First-principles data

rubidium disulfide (Rb2S2) (#189) by diffusion Monte Carlo on cohesion (with LDA's fixed nodes) => DMC cohesive energy 2.98 eV per atom
L11 CuNi by DFT-r2SCAN (remark: the magnetic order is undecided) => total magnetic moment per atom 0.00 Bohr magnetons per atom